DFT results

r2SCAN+rVV10 predicts that C8H10O8P2U [P21/c] has an energy separation ΔE to the next valence band of 0.14 eV. r²SCAN predicts that tetragonal NbOTiZr₂ [P4/mmm] has a heat of formation of -1.15 eV atom⁻¹. r²SCAN gives TiPt6In [P4/mmm] a DOS at EF with SOC of 0.50 per eV per atom. r2SCAN+U gives triclinic BaLaO₆SrW [P1̄] a magnitude of the Sr quadrupole coupling constant of 51.7 MHz and a position of the highest-frequency peak in the strontium NQR spectrum of 8.59 MHz. r²SCAN gives rhombohedral AgNi₈Sc₃ [R3m] an unscreened plasma frequency of 3.25 eV, an rms electron group velocity at EF of 2.73 ×10⁵ m/s, a ρ0 × λ of 13.3 ×10⁻¹⁶ Ω m², a minimum plasma frequency of 3.22 eV, a largest intraband plasma frequency of 3.26 eV and a ρ × λ (best axis) of 13.2 ×10⁻¹⁶ Ω m². r2SCAN+rVV10 predicts that monoclinic Ag₂F₈Ir [C2/m] has a heat of formation of -1.50 eV atom⁻¹. r2SCAN+rVV10 predicts that tetragonal CuInSe₄Sn [I4̄] has a heat of formation of -0.48 eV atom⁻¹. r²SCAN gives monoclinic H₅NPu₃ [C2/c] a N-site μ_spin magnitude (incl. SOC) of 0.16 Bohr magnetons and a Pu-site μ_spin magnitude (incl. SOC) of 4.02 Bohr magnetons.